Calculated properties

We ran r²SCAN+rVV10 on SiCl4 adsorbed on β-Si3N4(0001) with 6.0 F and 6.0 NH per nm² (coverage 0.67 per nm², intact) and found that its shortest nonbonded distance from adsorbate Cl to surface F is 2.98 Å and its largest change in Si-Cl bond length on adsorption is 0.010 Å.